Simulation summary

Formula  Case  Functional  Remark  Defect level (+2/+1) above E_V of a-ZrO2 [eV]
near-interfacial V_O in an amorphous ZrO2/Al2O3 bilayer, both layers amorphous  layer: amorphous ZrO2, distance from interface 2: 1.7 Å, bonded atoms: 1 Al + 2 Zr  HISS  one site in one model; a nearby site is lower; a lower state of another sort isn't counted; includes a wider rearrangement of the stack; the carrier is trapped on other atoms nearby; not converged with the cell's size; a lower structure may be missing; the same calculation in HSE06 missed its lab check  4.66